Formula	Case	Functional	Remark	Result
one Sr atom on free-standing monolayer 1H-MoS2 with a vacancy of one Mo and three of its S neighbours (cut from the upper face)	-	RPBE on r²SCAN+rVV10 geometries	not checked against measurements; leaving the opening costs more	energy barrier for penetration through the sheet from above, measured from the landing site 2.14 eV; through-layer migration barrier for an atom landing on the lower face, relative to its landing site 2.17 eV
ZrCl + O channel of gas-phase ZrOCl dissociation	-	CCSD(T)//ωB97X-D3(BJ)	not checked against measurements; some of this molecule's thresholds have a large triples correction; a ground state's spin is unsure	D_0 8.08 eV
Ir(OH)6²⁻ ion in water solution	octahedral, doublet	B3LYP-D4/C-PCM with no outer waters	-	minimum iridium–oxygen bond length to an OH ligand 1.999 angstrom; maximum Ir–O bond length to a hydroxide ligand 2.061 angstrom
gaseous C2F5⁻	singlet, anion of: pentafluoroethyl radical	ωB97X-D3(BJ)	-	lowest Hirshfeld partial charge on any F atom -0.21 e; maximum F partial atomic charge (Hirshfeld) -0.13 e; lowest Hirshfeld partial charge on any C atom -0.28 e; maximum C partial atomic charge (Hirshfeld) 0.11 e